CaAlSi (space group P63/mmc, No. 194) was studied in linear response in r²SCAN, where its electron-phonon coupling constant λ equals 0.66.
Within linear response in PBEsol, Ti2Ru (space group I4/mmm, No. 139) is found to have an electron-phonon coupling constant λ of 0.40.
CaCuH (space group Cmcm, No. 63) was studied in linear response in PBEsol, where its electron-phonon coupling constant λ equals 0.38.
Within linear response in PBEsol, YSbTe (space group P4/nmm, No. 129) is found to have an electron-phonon coupling constant λ of 0.41.
Within linear response in PBEsol, AcMg2 (space group P63/mmc) is found to have an electron-phonon coupling constant λ of 0.90.
ThCoP (space group I41md, No. 109) was studied in linear response in PBEsol, where its electron-phonon coupling constant λ equals 0.43.
LiMg2Pt (space group Fm-3m, No. 225) was studied in linear response in PBEsol, where its electron-phonon coupling constant λ equals 0.27.
Within linear response in PBEsol, LiPtBi (space group F-43m, No. 216) is found to have an electron-phonon coupling constant λ of 0.62.
Within linear response in PBEsol, SrAlSn (space group P63mc) is found to have an electron-phonon coupling constant λ of 0.54.
Within linear response in PBEsol, SrRh6As4 (space group P-6m2, No. 187) is found to have an electron-phonon coupling constant λ of 0.40.
Within linear response in r²SCAN, ScZn2Ge (space group P4/mmm, No. 123) is found to have an electron-phonon coupling constant λ of 0.30.
NbMoTe4 (space group Cm, No. 8) was studied in linear response in PBEsol, where its electron-phonon coupling constant λ equals 0.97.
YbCd2 (space group P63/mmc, No. 194) was studied in linear response in PBEsol, where its electron-phonon coupling constant λ equals 0.21.
Cu2SeS (space group P3m1) was studied in linear response in PBEsol, where its electron-phonon coupling constant λ equals 0.62.
D019 Ti3Ga was studied in linear response in PBEsol, where its electron-phonon coupling constant λ equals 0.24.
RhHg2 (space group P4/mmm, No. 123) was studied in linear response in PBEsol, where its electron-phonon coupling constant λ equals 0.14.